- ordered Ba0.5Sr0.5MnO3 [P63/mmc, no. 194]: r2SCAN+U free path beyond which half of the heat is carried at 300 K by the Boltzmann equation in r2SCAN+U 9.9 nm, share of the heat-carrying phonons' scattering that is by four-phonon collisions at 300 K by the Boltzmann equation in r2SCAN+U 14.4 %
- Ni2SiO4 [Fd-3m]: r2SCAN+U free path beyond which half of the heat is carried at 300 K by the Boltzmann equation in r2SCAN+U 124.0 nm, share of the heat-carrying phonons' scattering that is by four-phonon collisions at 300 K by the Boltzmann equation in r2SCAN+U 3.0 %